Calculated properties

zincblende Si0.5Ge0.5(110) surface, film thickness: 11.9 Å, termination: H | HSE | ionisation energy 4.9 eV
β-gallium(III) oxide(100) surface, 11.9 Å thick film | GGA-PBE | ionisation energy 7.0 eV